Calculated properties

| Formula | Case | Functional | Remark | ΔG°(25 °C) [kJ mol⁻¹] |
|---|---|---|---|---|
| aqueous conversion of [Cu(C2F3O2)(H2O)5]⁺ (octahedral, doublet, ligand bound by 1 carboxyl O) to [Cu(C2F3O2)(H2O)3]⁺ (square planar, doublet, ligand bound by 1 carboxyl O) | balanced by liquid water; ligand, in any protonation state: trifluoroacetate | PBE0-D3(BJ)/SMD//B3LYP-D4 with no outer waters | not checked against measurements | 15.3 |
| aqueous conversion of [Sc(C2H5O7P2)(OH)(H2O)3]⁻ (distorted octahedral, singlet, ligand bound by 2 phosphoryl O, protonated at alcohol O and phosphoryl O) to [Sc(C2H5O7P2)(OH)(H2O)2]⁻ (octahedral, singlet, ligand bound by 3 phosphoryl O, protonated at alcohol O and phosphoryl O) | balanced by liquid water; ligand, in any protonation state: 1-hydroxyethane-1,1-diphosphonate | ωB97M-V/SMD//B3LYP-D4 with no outer waters | not checked against measurements | 10.2 |
| aqueous conversion of [Fe(NH3)3(OH)(H2O)2]²⁺ (octahedral, sextet) to [Fe(NH3)3(OH)(H2O)]²⁺ (trigonal bipyramidal, sextet) | water gained or lost referenced to the liquid | PBE0-D3(BJ)/SMD//B3LYP-D4 with no outer waters | not checked against measurements | 11.1 |
| aqueous conversion of [Co(C6H4NO2)(H2O)4]⁺ (octahedral, quartet, ligand bound by 1 carboxyl O and 1 ring N) to [Co(C6H4NO2)(H2O)3]⁺ (trigonal bipyramidal, quartet, ligand bound by 1 carboxyl O and 1 ring N) | balanced by liquid water; ligand, in any protonation state: picolinate | PBE0-D3(BJ)/SMD//B3LYP-D4 with no outer waters | not checked against measurements | 14.1 |